Computed values

clean Si(001)-2×1 with a single Sn atom at the nearest non-bonded equivalent surface site, reaction SiH3CH3(g) → SiH2CH3* + H* (dissociative adsorption) at the two atoms of one dimer (bare Si and bare Si), 2.36 nm² surface cell; transition-state theory on RPBE//r2SCAN+rVV10 (remark: r2SCAN+rVV10 missed its lab check on barriers); log10 of the rate in s⁻¹ per unoccupied site for gas-phase reactant at 1 Torr crossing the barrier at 400 °C -1.2; log10 of the rate in s⁻¹ per unoccupied site for gas-phase reactant at 1 Torr crossing the barrier at 600 °C -0.5; log10 of the rate in s⁻¹ per unoccupied site for gas-phase reactant at 1 Torr crossing the barrier at 800 °C 0.1; log10 of the rate in s⁻¹ per unoccupied site for gas-phase reactant at 1 Torr crossing the barrier at 1000 °C 0.4
the aqueous equilibrium [Ag(NH3)(H2O)]⁺ + NH3 ⇌ [Ag(NH3)2]⁺ + H2O; PBE0-D3(BJ)/SMD//B3LYP-D4 with 12 explicit outer waters (remark: the same calculation in ωB97M-V/SMD missed its lab check; the method's mean absolute error on like measurements is 2.2 log units); log10 of the stability constant at 25 °C 3.0
the gas-phase dissociative electron attachment e⁻ + ReO2Cl → ReO2⁻ + Cl; B2GP-PLYP-D3(BJ)//ωB97X-D3(BJ) (remark: not checked against measurements); 0 K thermochemical limit for the reaction 2.49 eV
dissociative electron capture by gaseous CoF(CO) to give Co(CO)⁻ and atomic fluorine; PBE0-D3(BJ)//ωB97X-D3(BJ) (remark: not checked against measurements); 0 K thermochemical limit for the reaction 4.68 eV
gas-phase dissociative attachment (e + GaH3(OH2) → H2O + GaH3⁻); B2GP-PLYP-D3(BJ)//ωB97X-D3(BJ) (remark: not checked against measurements); 0 K thermochemical limit for the reaction 0.24 eV
indium monophosphide, V_{In} center, charge -1, spin 1, about C2v symmetry, nucleus: In with 4 P at 2.51 to 2.59 Å, 4.91 Å from the atom with the most spin, mean of 2 alike; PBEsol on HSE06 geometries (remark: a lower, rearranged state exists; the ground state is unsure; the isotropic part lacks core polarization); indium-115 isotropic HFC constant -11.7 MHz; b(¹¹⁵In) (A∥ = a + 2b) -0.20 MHz
hydrogen-passivated (2×1) reconstruction of the silicon (001) surface, outside the reaction site, reaction Si2H6(g) → SiH3* + SiH3* (dissociative adsorption; SiH3 goes to the Si atom and SiH3 to the C atom) at the two atoms of one dimer (bare Si and bare C), 2.36 nm² surface cell; transition-state theory on ωB97M-V//r2SCAN+rVV10 with a CCSD(T) cluster correction (remark: r2SCAN+rVV10 missed its lab check on barriers); log10 of the rate in s⁻¹ per unoccupied site for gas-phase reactant at 1 Torr crossing the barrier at 400 °C 0.3; log10 of the rate in s⁻¹ per unoccupied site for gas-phase reactant at 1 Torr crossing the barrier at 600 °C 0.6; log10 of the rate in s⁻¹ per unoccupied site for gas-phase reactant at 1 Torr crossing the barrier at 800 °C 0.9; log10 of the rate in s⁻¹ per unoccupied site for gas-phase reactant at 1 Torr crossing the barrier at 1000 °C 1.1; log k (base 10, s⁻¹) referenced to the adsorbed state, T = 400 °C 7.0; log k (base 10, s⁻¹) referenced to the adsorbed state, T = 600 °C 8.1
the reaction Ta((CH3)3CNH)(NH3)* → Ta((CH3)3CNH2)(NH2)* on N-terminated ε-TaN(10-11); RPBE//rev-vdW-DF2 (remark: this method puts whole depositions too far uphill); surface reaction energy ΔE, each adsorbate in its own cell -0.45 eV
Sc-doped m-ZrO2 (P21/c), 6.25 cat% Sc, with 1.56% compensating O vacancies, coherent with the (001) plane of the polar phase at 0% biaxial strain, in its own most stable orientation, one SQS supercell (Zr30Sc2O63); LDA (remark: not checked against measurements); energy relative to the polar orthorhombic Pca2_1 film -34.3 meV per formula unit
F-terminated β-Ga2O3(010) (11.6 F/nm²), reaction Ga(OH)2* + F* → Ga vacancy + GaF(OH)2(g) at a top Ga atom (originally bonded to 3 F and 2 O), 1.37 nm² surface cell; ωB97M-V//r2SCAN+rVV10 (remark: not checked against measurements; the surface is metastable, as it has a lower form); etch product desorption energy 5.44 eV
Sr and Ge co-doped wurtzite GaN (8.33% and 8.33% of cation sites, respectively), fully relaxed, single Ga40Sr4Ge4N48 SQS; GGA-PBEsol (remark: the same calculation in r2SCAN+rVV10 missed its lab check); electronic dielectric constant in the basal plane 6.23; ε_∞ parallel to c 6.42
amorphous InGaZnO_x (In/Ga/Zn molar ratio 4/2/3), O atom (bonded to 1 Ga and 3 Zn at 1.90 to 2.09 Å), quenched sample no. 6, free of defects; HSE06 on r2SCAN geometries (remark: such values missed their lab check; a learned potential made the glass; the sign means little, as η is near 1); ¹⁷O quadrupolar coupling constant C_Q -2.26 MHz
SiO2 on polar-face Al0.25Ga0.75N, model's 17 O atoms bonded to one Ga and one Si in the amorphous SiO2 in a stack; PBEsol on HSE06 geometries (remark: atoms' shifts narrowly missed their lab check; one small model of the interface); mean initial-state O 1s binding energy shift relative to the average in the amorphous SiO2 interior -0.40 eV; min. initial-state O 1s CLS (vs. a-SiO2 interior average) -0.90 eV; maximum initial-state O 1s core-level shift relative to the mean line inside the amorphous SiO2 0.05 eV
rutile TiO2 with 1 Al for Ti and 1 Ta for Ti in 8 formula units, lowest arrangement found, (001) film at 0% biaxial strain, space group Cm; r2SCAN+rVV10 (remark: not checked against measurements); normalized projection of the VBM onto O atoms 0.98; Ti contribution to the conduction band minimum 0.87; O contribution to the conduction band minimum 0.07; Ta contribution to the conduction band minimum 0.06
Ni(CH3CH(CH3)NCHCNCH(CH3)CH3)* → Ni* + CH3CH(CH3)NCHCNCH(CH3)CH3* on the Si-terminated NiSi2(111) surface; harmonic transition-state theory on rev-vdW-DF2 (remark: this method missed its lab check on barriers; no saddle, as the path falls straight to the products); log10(k_f/s⁻¹) at 200 °C 6.9; log10(k_f/s⁻¹) at 300 °C 7.8; log10(k_f/s⁻¹) at 400 °C 8.4; log10(k_rev/s⁻¹) at 300 °C, per site at unit coverages 5.8
interstitial O atom in the vicinity of the a-HfO2/a-In3GaZn2O8 interface, 5.8 Å into the amorphous In3GaZn2O8 from interface 2, bonded to 1 O at charge +2, bonded to 1 Ga + 2 In + 1 Zn at charge -2; HISS (remark: one site in one model; includes a wider rearrangement of the stack; the defect moves or rebonds away from this site; not converged with the cell's size; the same calculation in HSE06 missed its lab check); trap energy E_T − E_V for the +2/0 transition, with respect to the a-In3GaZn2O8 valence band 1.60 eV